NaSbTe2 (space group P1, #1), P1 ordering, 58% unlike pairs by DFT-LDA (remark: doubtful: it includes the strain energy of another functional's geometry) -> formation enthalpy -0.4 eV/atom
BaSrAg2O8 (barium strontium silver oxide) (space group P1, #1) by hybrid DFT (HSE06) (remark: doubtful: it includes the strain energy of another functional's geometry) -> formation enthalpy -0.8 eV/atom
CuTeBiSe (space group R3m, #160) by mBEEF -> formation enthalpy -0.1 eV/atom
ReWTe4 (rhenium tungsten telluride) (space group P-3m1, #164) by hybrid DFT (HSE06) (remark: doubtful: it includes the strain energy of another functional's geometry) -> formation enthalpy 0.0 eV/atom
C4N5S3 (space group P-1, #2) by r²SCAN+D3(BJ) -> formation enthalpy 0.3 eV/atom
Hf2ZrPd4Ge2Si2 (space group Immm, #71) by PET-OMat-S (machine-learned potential) -> formation enthalpy -0.8 eV/atom
Cs2PdHg2Cl8 (cesium palladium mercury chloride) (space group C2/m, #12) by DFT (r2SCAN) (remark: doubtful: it includes the strain energy of another functional's geometry) -> formation enthalpy -1.3 eV/atom
Mg-Ru-Ga compound MgRu4Ga3 (space group R-3m, #166) by RPA@r²SCAN -> formation enthalpy -0.2 eV/atom
In-Cd-Bi compound InCdBi (space group Pnma, #62) by DFT (r2SCAN) -> formation enthalpy 0.1 eV/atom
BiTl2FeO6 (bismuth thallium iron oxide) (space group R3, #146) by DFT (PBEsol) (remark: not the ground state) -> formation enthalpy -0.9 eV/atom
Ti-Ru compound Ti7Ru (space group I4/mmm, #139) by DFT (PBEsol) -> formation enthalpy -0.1 eV/atom
Cu2MnI4 (copper manganese iodide) (space group Fmm2, #42) by MACE-MPA-0+D3(BJ) (machine-learned potential) -> formation enthalpy -0.5 eV/atom